Calculated properties

With PET-MAD, we obtain for hexagonal InZr₃N₂(0001) in P6₃/mmc an adsorption energy of intact NH₃ from a machine-learned potential, with geometries optimized by the same potential of -0.90 eV.
With PET-MAD, we obtain for tetragonal Sc₃ZrO(100) in P4/mmm an adsorption energy of intact NH₃ from a machine-learned potential, with geometries optimized by the same potential of -0.95 eV.
Calculations on trigonal MgZn₄O₅(11-20) in P3m1 with PET-MAD yield an adsorption energy of intact NH₃ from a machine-learned potential, with geometries optimized by the same potential of -1.49 eV.